DFT results

## La2SbS5 (#55)
HSE06 results
E_f: -1.59 eV/atom

## MnNi4 (Cmmm)
r2SCAN results
E_f: -0.16 eV/atom

## UNiBa2O6 (#225)
PBEsol, quasi-harmonic to first order results
average linear thermal expansion coefficient at room temperature (PBEsol): 11.6 ppm/°C
average linear thermal expansion coefficient from 300 to 1000 K calculated with PBEsol: 12.6 ppm/°C
average Grüneisen parameter at room temperature (PBEsol): 1.75
(∂P/∂T)_V at room temperature from PBEsol: 4.36 MPa/K

## B1 lanthanum phosphide
r2SCAN, Reuss's bound at 300 K results
r2SCAN Reuss-averaged bulk modulus at room temperature: 73.7 GPa
lab value: bulk modulus 67 GPa

## HgZnSn2Sb4 (I-4)
r2SCAN+rVV10 results
bulk modulus: 48 GPa

## AlIn2N3 (#36)
Boltzmann equation in the hybrid HSE06 results
relative coherence contribution to the lattice thermal conductivity at room temperature (BTE, HSE06): 0.16 %
κph anisotropy ratio (max/min, 300 K, HSE06-BTE): 1.18
HSE06 Boltzmann-transport lattice thermal conductivity κl along the poorest-conducting direction at room temperature: 47.77 W/(m·K)
HSE06-BTE average phonon linewidth normalized by frequency at room temperature: 0.36 %
HSE06 lattice thermal conductivity κ_lat at room temperature, averaged over x, y and z: 52.81 W/(m·K)

## ZrAg2TeO6(01-15) (#148)
r2SCAN results
remark: may be polar
surface formation energy: 1.22 J/m²

## HgRhHf4(103) (#123)
r2SCAN results
surface formation energy: 1.74 J/m²

## Sn3ZnBa (#107)
r2SCAN results
bulk modulus: 46 GPa

## Y2O2Se (P-3m1)
r2SCAN results
E_f: -3.42 eV/atom

## Mo3Se3Br (#148)
r2SCAN+rVV10 results
remark: the magnetic order is undecided
max. atomic moment: 0.16 Bohr magnetons
Js: 0.07 T
magnitude of the spin polarization at the Fermi level: 8 %
energetic preference for ferromagnetism over the lowest-lying alternative ordering: 0.0 meV per magnetic atom

## Sc2GeTe (R-3m)
Ziman's formula (on r2SCAN's electron-phonon coupling, with PBEsol's spin-orbit correction) results
r2SCAN phonon-limited temperature coefficient of resistivity α at room temperature with any correction for spin-orbit coupling: 0.377 % per K

## Zn3K2SiAs4 (#21)
a fit to the RPA's screening (on r2SCAN's bands) results
screening parameter: 1.19 Å⁻¹

## zirconium pentatelluride (#63)
r2SCAN+D4 results
remark: only rough, in a semimetal
ratio of the second-largest to the largest principal plasma energy: 0.58

## Ni3Sc2B6 (#65)
r2SCAN results
bulk modulus: 213 GPa

## MnSr2SbO6(001) (#87)
r2SCAN results
remark: may be polar
surface formation energy: 1.29 J/m²

## Mo3W5 (#123)
r2SCAN results
magnetic moment: 0.00 μB/atom

## GeTeSe (#11)
Boltzmann equation in r2SCAN+rVV10 results
relative coherence contribution to the lattice thermal conductivity at room temperature (BTE, r2SCAN): 4.85 %
average frequency-normalised phonon broadening at room temperature from r2SCAN including dispersion interactions: 3.0 %

## FeOsSi2 (P21)
r2SCAN results
modulus of rigidity (G): 111 GPa
Young modulus: 286 GPa

## ZrHf2GeO8 (#121)
r2SCAN results
clamped-ion permittivity ε∞ computed with the r2SCAN functional: 4.61

## NaLuGeO4 (Pnma)
r2SCAN0 results
magnetic moment: 0.00 μB/atom

## Bi6La5Ba (#12)
Meep, on r2SCAN results
dense L/S contrast of the mask: 92.4 %
mask-induced best-focus difference between two pitches: 12.1 nm

## Cu2CaO4 (#88), temperature: 300, mass of: Ca, mass: 112.4
Boltzmann equation in r2SCAN+U, with Ca's mass set to 112.4 results
Tr(κph)/3 at room temperature from the phonon Boltzmann equation at the r2SCAN+U level, with one atomic species assigned a different mass: 13.10 W/(m·K)
largest principal value of the r2SCAN+U BTE lattice thermal conductivity tensor at room temperature after mass substitution on one element: 14.88 W/(m·K)
lattice thermal conductivity along the least conductive direction at room temperature (BTE, r2SCAN+U, atomic mass of one element modified): 12.21 W/(m·K)
ratio of highest to lowest directional lattice thermal conductivity at room temperature from the Boltzmann transport equation with r2SCAN+U and a modified atomic mass for one element: 1.22
average isotopically pure lattice thermal conductivity at room temperature (BTE, r2SCAN+U, atomic mass of one element modified): 13.34 W/(m·K)
r2SCAN+U BTE mode-averaged phonon linewidth normalized by frequency at room temperature with mass substitution on one element: 1.13 %

## Nb3GaSi (Cmmm)
phonons alone in r2SCAN, at 300 K results
conduction-electron mean free path at room temperature calculated with r2SCAN plus any correction for spin-orbit interaction: 7.3 nm
phonon-limited electrical resistivity at room temperature (r2SCAN, including any spin-orbit correction): 35.17 μΩ·cm

## Pd2LaBaAs2 (#164)
r2SCAN results
bulk modulus: 79 GPa

## SnMn (#191), double counting: fixed, bands: r2scan, kelvin: 600
r2SCAN+DMFT at 600 K with a fixed double counting results
relative change in ρ at one-tenth of the assumed scattering rate: 1 %
κel (DMFT, PM phase, T = 600 K): 6.5 W/(m·K)

## FeMn7 (#225)
r2SCAN+DMFT at 600 K with a fixed double counting, paramagnetic, with an assumed rate for phonons results
dc resistivity ρ at T = 600 K (DMFT): 110 μΩ·cm
DMFT thermopower in the paramagnetic state at 600 K: 1 μV/K

## V2GdO4 (#62)
HSE06 results
magnetic moment: 0.00 μB/atom

## Heusler Pd2MgSb
Ziman's formula (on r2SCAN's electron-phonon coupling, with PBEsol's spin-orbit correction) results
r2SCAN phonon-limited temperature coefficient of resistivity α at room temperature with any correction for spin-orbit coupling: 0.339 % per K

## NaSn5 (P-421m)
r2SCAN results
E_f: -0.07 eV/atom

## GaNd3O6 (#36)
r2SCANh results
remark: without LO-TO splitting
ω_max(Γ): 664 1/cm

## BiIn4Te3 (Pm-3m)
r2SCAN+rVV10 results
E_f: -0.31 eV/atom